DFT results

Nb in place of one Cu atom 1.2 Å below the Cu(110) surface was studied in BEEF-vdW on rescaled rev-vdW-DF2 geometries (remark: the same calculation in rev-vdW-DF2 missed its lab check on pure metals), where its Nb-for-Cu substitution energy vs. solid niobium and copper equals 1.21 eV and its segregation energy E$_{seg}$ with respect to the same type of site at a depth of 3.7 Å (negative if this site is favoured) equals 0.00 eV.

substitutional Nb at a site 0.7 Å below the Ru(10-10) surface was studied in RPBE on rescaled rev-vdW-DF2 geometries (remark: the same calculation in rev-vdW-DF2 missed its lab check on pure metals), where its Nb-for-Ru substitution energy vs. solid niobium and ruthenium equals -1.00 eV and its segregation energy E$_{seg}$ with respect to the same type of site at a depth of 4.6 Å (negative if this site is favoured) equals -0.41 eV.

substitutional In at the Si site 3.8 Å below the Co/Si-terminated CoSi$_2$(110) surface was studied in RPBE on rescaled rev-vdW-DF2 geometries (remark: the same calculation in rev-vdW-DF2 missed its lab check on pure metals), where its formation energy of substitutional In at the Si site relative to InH$_3$(g) − 3/2 H$_2$(g) and Si(s) equals 0.25 eV.

Hf on one Si site 5.4 Å below the Si-terminated C49-TiSi$_2$(021) surface (axes a < c < b) was studied in r2SCAN+rVV10 on rescaled rev-vdW-DF2 geometries (remark: the same calculation in rev-vdW-DF2 missed its lab check on pure metals; the real surface would probably be partly covered by its own adatoms), where its Hf-for-Si substitution energy vs. solid hafnium and silicon equals 1.28 eV.